Simulation summary

r2SCAN+rVV10 shifted to the HSE06 gap run on UIBr6 (C2/m) finished: refractive index n (λ → ∞) = 2.07, high-frequency relative permittivity = 4.29, refractive index at 589 nm = 2.25, optical anisotropy Δn in the long-wavelength limit = 0.532, optical birefringence at 589 nm = 0.679, optical absorption edge at 1 μm⁻¹ (direct transitions only) = 2.54 eV
r2SCAN shifted to the HSE06 gap + spin-orbit coupling run on Rb3TaPo3Se (R3m) finished: refractive index n (λ → ∞) = 2.40, high-frequency relative permittivity = 5.75, refractive index at 589 nm = 2.76, optical anisotropy Δn in the long-wavelength limit = 0.181, optical birefringence at 589 nm = 0.265, optical absorption edge at 1 μm⁻¹ (direct transitions only) = 1.44 eV
r2SCAN+rVV10 shifted to the HSE06 gap run on Rb4Ce3PuS8 (R-3m) finished: refractive index n (λ → ∞) = 2.03, high-frequency relative permittivity = 4.10, refractive index at 589 nm = 2.10, optical anisotropy Δn in the long-wavelength limit = 0.124, optical birefringence at 589 nm = 0.162, optical absorption edge at 1 μm⁻¹ (direct transitions only) = 2.57 eV
r2SCAN+rVV10 shifted to the HSE06 gap run on CsSbS2 (P2_1/c, No. 14) finished: refractive index n (λ → ∞) = 2.38, high-frequency relative permittivity = 5.67, refractive index at 589 nm = 2.59, optical anisotropy Δn in the long-wavelength limit = 0.327, optical birefringence at 589 nm = 0.472, νd = 7.2
r2SCAN shifted to the HSE06 gap run on Am4Zr3O12 (P-1, No. 2) finished: refractive index n (λ → ∞) = 2.10, high-frequency relative permittivity = 4.40, refractive index at 589 nm = 2.17, optical anisotropy Δn in the long-wavelength limit = 0.103, optical birefringence at 589 nm = 0.155, νd = 15
r2SCAN+U shifted to the HSE06 gap run on Fe2AlO4 (I-4m2) finished: refractive index n (λ → ∞) = 3.85, high-frequency relative permittivity = 14.8, refractive index at 589 nm = 1.73, optical absorption edge at 1 μm⁻¹ (direct transitions only) = 0.54 eV, calculated E_onset − Eg = 0.00 eV, optical absorption edge at 10 μm⁻¹ (direct transitions only) = 0.57 eV
r2SCAN+rVV10 shifted to the HSE06 gap run on Gd4Po3S4 (C2/m) finished: refractive index n (λ → ∞) = 3.03, high-frequency relative permittivity = 9.18, refractive index at 589 nm = 3.49, optical anisotropy Δn in the long-wavelength limit = 0.677, optical birefringence at 589 nm = 1.261, optical absorption edge at 1 μm⁻¹ (direct transitions only) = 1.66 eV
r2SCAN shifted to the HSE06 gap run on YSc3S6 (P2_1/m, No. 11) finished: refractive index n (λ → ∞) = 2.71, high-frequency relative permittivity = 7.32, refractive index at 589 nm = 3.00, optical anisotropy Δn in the long-wavelength limit = 0.039, optical birefringence at 589 nm = 0.075, optical absorption edge at 1 μm⁻¹ (direct transitions only) = 2.21 eV
r2SCAN shifted to the HSE06 gap run on Na3Np2TiS6 (C2/m, No. 12) finished: refractive index n (λ → ∞) = 2.89, high-frequency relative permittivity = 8.33, optical anisotropy Δn in the long-wavelength limit = 1.262, optical birefringence at 589 nm = 1.472, optical absorption edge at 1 μm⁻¹ (direct transitions only) = 1.21 eV, calculated E_onset − Eg = 0.29 eV
r2SCAN+rVV10 shifted to the HSE06 gap run on SbF3 (R-3, No. 148) finished: refractive index n (λ → ∞) = 1.55, high-frequency relative permittivity = 2.41, refractive index at 589 nm = 1.57, optical anisotropy Δn in the long-wavelength limit = 0.057, optical birefringence at 589 nm = 0.062, νd = 38; vs lab value: SbF3 (Ama2): refractive index = 1.667 (at 589 nm, greatest principal value)
r2SCAN shifted to the HSE06 gap run on Rb2K3TcO6 (C2/m, No. 12) finished: refractive index n (λ → ∞) = 2.06, high-frequency relative permittivity = 4.24, refractive index at 589 nm = 2.22, optical anisotropy Δn in the long-wavelength limit = 0.037, optical birefringence at 589 nm = 0.052, νd = 7.4
r2SCAN+rVV10 shifted to the HSE06 gap run on Na5CeS4 (Immm, No. 71) finished: refractive index n (λ → ∞) = 1.83, high-frequency relative permittivity = 3.35, refractive index at 589 nm = 1.87, optical anisotropy Δn in the long-wavelength limit = 0.040, optical birefringence at 589 nm = 0.045, νd = 28
r2SCAN shifted to the HSE06 gap run on Cu2HgSiS4 (I-42m) finished: refractive index n (λ → ∞) = 2.70, high-frequency relative permittivity = 7.30, refractive index at 589 nm = 3.00, optical anisotropy Δn in the long-wavelength limit = 0.073, optical birefringence at 589 nm = 0.224, optical absorption edge at 1 μm⁻¹ (direct transitions only) = 1.59 eV
r2SCAN shifted to the HSE06 gap run on Re3HS4 (C2/m) finished: refractive index n (λ → ∞) = 3.02, high-frequency relative permittivity = 9.10, refractive index at 589 nm = 3.37, optical anisotropy Δn in the long-wavelength limit = 0.235, optical birefringence at 589 nm = 0.388, optical absorption edge at 1 μm⁻¹ (direct transitions only) = 2.42 eV
r2SCAN shifted to the HSE06 gap run on K4Pb9 (P2_1/m, No. 11) finished: refractive index n (λ → ∞) = 4.30, high-frequency relative permittivity = 18.5, refractive index at 589 nm = 4.12, optical anisotropy Δn in the long-wavelength limit = 0.551, optical birefringence at 589 nm = 0.521, optical absorption edge at 1 μm⁻¹ (direct transitions only) = 0.64 eV
r2SCAN shifted to the HSE06 gap run on CaPmReN4 (P2_1/m, No. 11) finished: refractive index n (λ → ∞) = 2.26, high-frequency relative permittivity = 5.12, refractive index at 589 nm = 2.37, optical anisotropy Δn in the long-wavelength limit = 0.088, optical birefringence at 589 nm = 0.104, νd = 15
r2SCAN+rVV10 shifted to the HSE06 gap run on C18H18SiSn (P-1) finished: refractive index n (λ → ∞) = 1.81, high-frequency relative permittivity = 3.27, refractive index at 589 nm = 1.86, optical anisotropy Δn in the long-wavelength limit = 0.134, optical birefringence at 589 nm = 0.148, νd = 23
r2SCAN+rVV10 shifted to the HSE06 gap run on C11H9ClN2O4 (P-1) finished: refractive index n (λ → ∞) = 2.01, high-frequency relative permittivity = 4.04, refractive index at 589 nm = 2.39, optical anisotropy Δn in the long-wavelength limit = 0.813, optical birefringence at 589 nm = 1.543, optical absorption edge at 1 μm⁻¹ (direct transitions only) = 2.21 eV
r2SCAN+rVV10 shifted to the HSE06 gap run on TlCuAsBr6 (C2, No. 5) finished: refractive index n (λ → ∞) = 2.37, high-frequency relative permittivity = 5.63, refractive index at 589 nm = 2.47, optical anisotropy Δn in the long-wavelength limit = 0.161, optical birefringence at 589 nm = 0.302, optical absorption edge at 1 μm⁻¹ (direct transitions only) = 1.60 eV
r2SCAN+rVV10 shifted to the HSE06 gap run on PbSmCuSe3 (Cmcm) finished: refractive index n (λ → ∞) = 3.06, high-frequency relative permittivity = 9.38, refractive index at 589 nm = 3.53, optical anisotropy Δn in the long-wavelength limit = 0.189, optical birefringence at 589 nm = 0.351, optical absorption edge at 1 μm⁻¹ (direct transitions only) = 2.20 eV
r2SCAN shifted to the HSE06 gap run on Cs2AgScF6 (Fm-3m, No. 225) finished: refractive index n (λ → ∞) = 1.57, high-frequency relative permittivity = 2.45, refractive index at 589 nm = 1.58, νd = 73, optical absorption edge at 1 μm⁻¹ (direct transitions only) = 6.36 eV, calculated E_onset − Eg = 0.64 eV
r2SCAN+rVV10 shifted to the HSE06 gap run on KAg2YCl6 (R3, No. 146) finished: refractive index n (λ → ∞) = 1.79, high-frequency relative permittivity = 3.20, refractive index at 589 nm = 1.82, optical anisotropy Δn in the long-wavelength limit = 0.002, optical birefringence at 589 nm = 0.002, νd = 34
r2SCAN shifted to the HSE06 gap run on MgIrTlH6 (P312, No. 149) finished: refractive index n (λ → ∞) = 2.22, high-frequency relative permittivity = 4.91, refractive index at 589 nm = 2.32, optical anisotropy Δn in the long-wavelength limit = 0.152, optical birefringence at 589 nm = 0.184, optical absorption edge at 1 μm⁻¹ (direct transitions only) = 3.56 eV
r2SCAN+rVV10 shifted to the HSE06 gap run on Cs3Ag3Sb2 (R-3m) finished: refractive index n (λ → ∞) = 2.70, high-frequency relative permittivity = 7.31, refractive index at 589 nm = 3.44, optical anisotropy Δn in the long-wavelength limit = 0.071, optical birefringence at 589 nm = 0.179, optical absorption edge at 1 μm⁻¹ (direct transitions only) = 2.00 eV